First-principles data

At the DFT (LDA) level, ordered In₀.₅Ga₀.₂₅Al₀.₂₅Te (C2, No. 5) (remark: without LO-TO splitting) shows a top zone-centre optical mode of 314 cm⁻¹.
According to DFT-PBEsol, Zr₂NbCo₂ (Immm, No. 71) (+3.6% (001) biaxial strain) (remark: without LO-TO splitting) has a top zone-centre optical mode of 221 cm⁻¹.
According to PET-OMat-S (machine-learned potential), MgMo2Si2 (P4/mbm) (remark: without LO-TO splitting) has a top zone-centre optical mode of 502 cm⁻¹.
According to CHGNet 0.3.0 (machine-learned potential), FeCo2Ga (Fm-3m) (-0.75% uniaxial strain along [111]) (remark: without LO-TO splitting) has a top zone-centre optical mode of 164 cm⁻¹.
At the DFT-r2SCAN level, Ca3Se2Te (P-3m1) (remark: without LO-TO splitting) shows a top zone-centre optical mode of 248 cm⁻¹.
At the rVV10 level, Zr₃S₄Te₂ (P3̄m1, No. 164) (remark: without LO-TO splitting) shows a top zone-centre optical mode of 305 cm⁻¹.
According to DFT-HSE06, In2Al2NSb3 (P-4m2) (remark: without LO-TO splitting) has a top zone-centre optical mode of 367 cm⁻¹.
At the PET-OMat-S (machine-learned potential) level, IrAgCu₂ (P4/mmm, No. 123) (external pressure of 2.5 GPa) (remark: without LO-TO splitting) shows a top zone-centre optical mode of 225 cm⁻¹.